DFT (PBEsol) gives the (010) surface plane of Pd2NiTe2 (space group Ibam, no. 72) (5.6 Å thick) a WF of 4.53 eV. DFT (r2SCAN) gives the (110) surface plane of MgSc3Fe2 (space group P4/mmm, no. 123) (6.6 Å thick) a WF of 3.78 eV.